{"formula": "ordered Cd₀.₂Zn₀.₈Se₀.₆Te₀.₄", "sg": "R3m", "xc": "DFT (PBEsol)", "remark": "without LO-TO splitting", "highest-frequency Γ mode without LO–TO splitting [cm-1]": 230}
{"formula": "C₂NbSi", "sg": "P6₃mc", "xc": "PET-MAD-S 1.6 (machine-learned potential)", "remark": "without LO-TO splitting", "highest-frequency Γ mode without LO–TO splitting [cm-1]": 766}